According to HSE06 hybrid DFT, C_O (3-fold site) in SrSnO3 (Imma, orthorhombic) (1 in 18) has a lattice constant a of 5.738 Å, a lattice constant b of 8.134 Å, a lattice constant c of 5.765 Å, a mean distance from the doped site to its 2 nearest neighbours of 2.134 Å and a change in volume per atom of 1.944 %.

According to r2SCAN meta-GGA, Nb substituting for Al in A15 Mo3Al (Pm-3n) (12.5% Nb) has a lattice constant a of 4.970 Å, a mean distance from the doped site to its 12 nearest neighbours of 2.809 Å and a change in volume per atom of 1.251 %.

According to r2SCAN meta-GGA, B_Al (site 2 of 2) in Sc2InAl3N6 (P-3m1, trigonal) (1 in 12) has a lattice constant a of 3.054 Å, a lattice constant c of 14.96 Å, a mean distance from the doped site to its 6 nearest neighbours of 2.005 Å and a change in volume per atom of 0.531 %.

According to r2SCAN meta-GGA, HfPtPd2 (P4/mmm, tetragonal) has a lattice constant a of 3.964 Å, a lattice constant c of 4.033 Å, a density of 15.37 g/cm³, a mean distance to the nearest neighbour of 2.803 Å and a mean distance from Hf to its 12 nearest neighbours of 2.819 Å.

According to r2SCAN meta-GGA, MgHfZn11 (P-1, triclinic) has a lattice constant a of 5.260 Å, a lattice constant b of 6.569 Å and a lattice constant c of 6.665 Å.

At the r2SCAN meta-GGA level, Cu2Cr3TaS8 (P2/m, monoclinic) (remark: not the ground state) shows a lattice constant a of 5.792 Å, a lattice constant b of 6.918 Å and a lattice constant c of 5.962 Å.

At the r2SCAN meta-GGA level, BaSrAu4 (P6/mmm, hexagonal) shows a lattice constant a of 4.805 Å and a lattice constant c of 8.040 Å.

At the r2SCAN meta-GGA level, Hg3ZnTe4 (Amm2, orthorhombic) shows a lattice constant a of 4.557 Å, a lattice constant b of 9.135 Å and a lattice constant c of 12.94 Å.